{"formula": "MnP-type VAs", "sg": "Pnma", "case": "no spin", "xc": "r2SCAN+rVV10", "formation energy [eV/atom]": -0.6}
{"formula": "NaI·2H2O", "sg": "P-1, #2", "xc": "HSE06", "calculated band gap [eV]": 4.9}
{"formula": "MgI2·2H2O", "sg": "C2/m, #12", "xc": "rev-vdW-DF2", "magnetic moment [μB/atom]": 0.0}
{"formula": "SrRh2B2", "sg": "I4/mmm, #139", "xc": "PBEsol", "resistivity at 300 K [μΩ cm]": 23}
{"formula": "Zr3Mo3P2S", "sg": "P-62m, #189", "xc": "PBE", "magnetic moment [μB/atom]": 0.0}
{"formula": "Cu8P", "sg": "I4/mmm", "xc": "a learned potential, Reuss's bound at 300 K, on a structure that the potential relaxed and DFT didn't", "Reuss bulk modulus at 300 K by a learned potential [GPa]": 135.1}
{"formula": "CaSiO2(OH)2", "sg": "Fdd2, #43", "xc": "r2SCAN+rVV10", "calculated band gap [eV]": 6.1}
{"formula": "ordered In1.5Al0.5F3", "sg": "Pnnm, #58", "xc": "r2SCAN", "calculated Kane energy of the transition across the least direct gap [eV]": 0.00}
{"formula": "delafossite AgInO2", "sg": "R-3m", "xc": "r2SCAN+rVV10 with independent particles and HSE06's gap, at 589 nm", "birefringence at 589 nm, if that lies below the direct gap": 0.111, "refractive index at 589 nm, if that lies below the direct gap": 2.24}
{"formula": "CaIrAl", "sg": "Cmcm, #63", "xc": "r2SCAN", "magnetic moment [μB/atom]": 0.0}
{"formula": "NaAgWSe4", "sg": "I222, #23", "xc": "rev-vdW-DF2", "magnetic moment [μB/atom]": 0.0}
{"formula": "TiSnO4", "sg": "P2/c, #13", "xc": "r2SCAN", "electronic permittivity": 5.28, "lowest optical vibration at Γ [cm⁻¹]": 143, "highest vibration at Γ, with the longitudinal shift [cm⁻¹]": 792}
{"formula": "Li2HfI6", "sg": "P-31m, #162", "xc": "DD-r2SCANH with spin-orbit coupling", "calculated band gap [eV]": 2.9}
{"formula": "NaTaB4", "sg": "P6/mmm, #191", "xc": "PBEsol", "phonon-limited resistivity at 300 K along the best direction [μΩ cm]": 6.73, "ratio of the highest to the lowest resistivity by direction": 7.51, "phonon-limited resistivity at 77 K by Ziman's formula [μΩ cm]": 0.49, "rise of the phonon-limited resistivity with temperature at 300 K [% per K]": 0.57, "Drude lifetime of the electrons at 300 K [fs]": 62.8, "plasma energy in PBEsol [eV]": 2.87}
{"formula": "rock-salt GeS", "sg": "Fm-3m", "xc": "r2SCAN", "magnetic moment [μB/atom]": 0.0}
{"formula": "Hf2Ni2Bi3", "sg": "R3m, #160", "xc": "LDA", "magnetic moment [μB/atom]": 0.0}
{"formula": "Hf3Ir3Ge2Si", "sg": "P-62m, #189", "xc": "PBEsol", "density [g/cm³]": 14.97, "states at Fermi level [per eV per atom]": 0.66}
{"formula": "Sr2CaMgSn2", "sg": "P42/nmc", "xc": "r2SCAN+rVV10", "density [g/cm³]": 4.05, "energy above competing phases [meV/atom]": 28, "cohesive energy [eV/atom]": 3.20}
{"formula": "ZrVGe", "sg": "P4/nmm, #129", "xc": "r2SCAN", "density [g/cm³]": 7.00, "energy above competing phases [meV/atom]": -87, "cohesive energy [eV/atom]": 5.50, "states at Fermi level [per eV per atom]": 0.43}
{"formula": "Li2Ti3ReSi3", "sg": "Amm2, #38", "xc": "r2SCAN", "volume [Å³/atom]": 14}
{"formula": "HCl phase III", "xc": "r2SCAN", "density [g/cm³]": 1.51, "energy above competing phases [meV/atom]": -530, "experiment": "density = 1.507 g/cm³ (rhombic, 81 K)"}
{"formula": "ZrNF", "sg": "P21/c", "xc": "r2SCAN+D4", "magnetic moment [μB/atom]": 0.0}
{"formula": "ScMoCN", "sg": "P6_3mc, #186", "xc": "r2SCAN", "magnetic moment [μB/atom]": 0.0}
{"formula": "PmTl6In", "sg": "P4/mmm, #123", "xc": "r2SCAN", "volume [Å³/atom]": 29}
{"formula": "Na2Nb2TeS3", "sg": "R3m", "xc": "r2SCAN", "density [g/cm³]": 4.84, "energy above competing phases [meV/atom]": 45, "cohesive energy [eV/atom]": 4.49}
{"formula": "Rb3SbO3", "sg": "P213", "case": "temperature: 300", "xc": "r2SCAN", "lattice thermal conductivity in its best direction at 300 K by the Boltzmann equation in r2SCAN [W/(m K)]": 0.71, "mean lattice thermal conductivity with one isotope of each element at 300 K by the Boltzmann equation in r2SCAN [W/(m K)]": 0.71, "share of the heat-carrying phonons' scattering that is by four-phonon collisions at 300 K by the Boltzmann equation in r2SCAN [%]": 18, "free path beyond which half of the heat is carried at 300 K by the Boltzmann equation in r2SCAN [nm]": 19.3}
{"formula": "Y3Ge2S3", "sg": "I4/mmm", "xc": "r2SCAN+rVV10", "volume [Å³/atom]": 22}
{"formula": "ordered K0.5Li0.5BeF3", "sg": "P4_2/nnm, #134", "xc": "r2SCAN+rVV10", "magnetic moment [μB/atom]": 0.0}
{"formula": "Ge2As2SeCl4", "sg": "Imm2", "xc": "r2SCAN+D4", "calculated least direct gap [eV]": 0.80}
{"formula": "ThAgPb", "sg": "P6_3mc, #186", "xc": "PBEsol", "magnetic moment [μB/atom]": 0.0}
{"formula": "ThBe2Si2", "sg": "I4/mmm, #139", "xc": "r2SCAN+rVV10", "volume [Å³/atom]": 16}
{"formula": "CaBe2Cl6", "sg": "Cm, #8", "xc": "HSE06, on the structure from r2SCAN+rVV10, of the electrons alone, at long wavelengths", "birefringence in HSE06": 0.072, "refractive index in HSE06": 1.546}